compound  symmetry  case  functional  remark  result
orthorhombic hafnium titanium niobium nitride Hf3Ti2NbN6  Amm2  -  r2SCAN  doubtful: it includes the strain energy of another functional's geometry  heat of formation -1.85 eV atom⁻¹
hexagonal hafnium nitride HfN  P63/mmc  -  PW91  doubtful  average Fermi velocity 4.998 10⁵ m/s
trigonal CuSb2GaTe5  P3m1  -  rSCAN  -  calculated energy band gap 0.00 eV
PtSnSe2S2  -  freestanding sheet, biaxial in-plane strain ε = +4.5%  PBE  without LO-TO splitting  highest-frequency Γ mode without LO–TO splitting 304 cm-1